Computed values

We ran GGA-PBE on TlTaS3 (Pnma) and found that its crystallographic density Dx is 6.52 g/cm3, its decomposition energy ΔEd (compound minus competing phases) is 2 meV/atom and its cohesive energy per atom is 4.67 eV atom⁻¹.
We ran r2SCAN meta-GGA on AuKTe (Ibam) and found that its crystallographic density Dx is 5.73 g/cm3, its decomposition energy ΔEd (compound minus competing phases) is 34 meV/atom and its cohesive energy per atom is 2.92 eV atom⁻¹.
When FeCa4O5 (R-3m) is calculated with r2SCAN meta-GGA, the crystallographic density Dx is 3.83 g/cm3, the decomposition energy ΔEd (compound minus competing phases) is 73 meV/atom and the cohesive energy per atom is 5.52 eV atom⁻¹.
Experimentally, GaCaN (phase not stated) has a density of 4.268 g/cm³ (tetragonal, X-ray density). When GaCaN (P4/nmm) is calculated with r2SCAN meta-GGA, the crystallographic density Dx is 4.32 g/cm3, the decomposition energy ΔEd (compound minus competing phases) is -15 meV/atom and the density of states at the Fermi energy is 0.14 per eV per atom.
We ran GGA-PBE on Ni2K8Se2Cl7 (I4/mmm) and found that its crystallographic density Dx is 2.78 g/cm3, its decomposition energy ΔEd (compound minus competing phases) is 75 meV/atom, its cohesive energy per atom is 3.22 eV atom⁻¹ and its density of states at the Fermi energy is 0.30 per eV per atom.
We ran r2SCAN meta-GGA on MnK2Te2 (Ibam) and found that its crystallographic density Dx is 3.54 g/cm3, its decomposition energy ΔEd (compound minus competing phases) is -39 meV/atom and its cohesive energy per atom is 2.99 eV atom⁻¹.
Measurements on WK2O4 (monoclinic, C2/m) find a density of 4.208 g/cm³. When WK2O4 (Fd-3m) is calculated with r2SCAN meta-GGA, the crystallographic density Dx is 4.40 g/cm3, the decomposition energy ΔEd (compound minus competing phases) is 31 meV/atom and the cohesive energy per atom is 5.35 eV atom⁻¹.
We ran r2SCAN meta-GGA on LuHO (P4/nmm) and found that its crystallographic density Dx is 10.63 g/cm3, its decomposition energy ΔEd (compound minus competing phases) is 5 meV/atom and its cohesive energy per atom is 5.60 eV atom⁻¹.
We ran GGA-PBEsol on RbSCN (Pmc2_1) and found that its crystallographic density Dx is 2.58 g/cm3.
When SrSbO2Cl (Cmmm) is calculated with r2SCAN+rVV10, the crystallographic density Dx is 4.77 g/cm3, the decomposition energy ΔEd (compound minus competing phases) is 80 meV/atom and the cohesive energy per atom is 4.66 eV atom⁻¹.
When Co3CsTe3 (P6_3/m) is calculated with r2SCAN+rVV10, the crystallographic density Dx is 6.19 g/cm3 and the cohesive energy per atom is 3.63 eV atom⁻¹.
We ran r2SCAN meta-GGA on PdFeCu3O8 (Cm) and found that its crystallographic density Dx is 5.67 g/cm3, its decomposition energy ΔEd (compound minus competing phases) is 79 meV/atom and its cohesive energy per atom is 4.04 eV atom⁻¹.
When CsAu2As (P41212) is calculated with r2SCAN meta-GGA, the crystallographic density Dx is 6.98 g/cm3, the decomposition energy ΔEd (compound minus competing phases) is 36 meV/atom and the cohesive energy per atom is 3.01 eV atom⁻¹.
When InZn2CsTe4 (P2) is calculated with r2SCAN meta-GGA, the crystallographic density Dx is 4.52 g/cm3, the decomposition energy ΔEd (compound minus competing phases) is 91 meV/atom and the cohesive energy per atom is 2.55 eV atom⁻¹.
When Li8GeO6 (R-3) is calculated with r2SCAN meta-GGA, the crystallographic density Dx is 3.12 g/cm3 and the cohesive energy per atom is 4.26 eV atom⁻¹.
When Co4CeB4 (P4_2/nmc) is calculated with r2SCAN meta-GGA, the crystallographic density Dx is 7.84 g/cm3, the decomposition energy ΔEd (compound minus competing phases) is 6 meV/atom, the cohesive energy per atom is 5.69 eV atom⁻¹ and the density of states at the Fermi energy is 0.24 per eV per atom.